Within PET-OMat-S (machine-learned potential), L21 VFe₂Si (at 7.5 GPa) (remark: without LO-TO splitting) is found to have a highest Γ-point phonon frequency of 356 cm-1.